When electrons as charge carriers in calcium gallate (CaGa2O4) (space group Ama2, orthorhombic) is calculated with HSE06 + SOC, the highest power factor normalised by the relaxation time at 300 K is 2.6 ×10¹⁰ W/(m K² s), the highest power factor normalised by the relaxation time at 600 K is 7.1 ×10¹⁰ W/(m K² s) and the highest power factor normalised by the relaxation time at 900 K is 13 ×10¹⁰ W/(m K² s). We ran HSE06 + SOC on electrons as charge carriers in YMoN3 (space group Ama2, orthorhombic) and found that its Seebeck coefficient S at T = 900 K and doping concentration 1e+18 cm⁻³ is -650 uV/K, its Seebeck coefficient S at T = 900 K and doping concentration 1e+19 cm⁻³ is -452 uV/K, its Seebeck coefficient S at T = 900 K and doping concentration 1e+20 cm⁻³ is -255 uV/K and its Seebeck coefficient S at T = 900 K and doping concentration 1e+21 cm⁻³ is -77 uV/K. When DyAl3 (space group R-3m, rhombohedral) is calculated with r2SCAN meta-GGA, the Dy-projected ⟨ωph⟩ is 120 cm⁻¹ and the Al-projected ⟨ωph⟩ is 241 cm⁻¹. We ran HSE06 hybrid DFT on NdOF (space group Pnma) and found that its high-frequency dielectric constant ε∞ is 3.41, its refr. index is 1.85, its Δn is 0.012, its below-gap reflectance is 0.089 and its αel is 4.44 Å³ per formula unit. As measured, NdOF (phase not stated) has a refractive index of 1.82 (at 589 nm).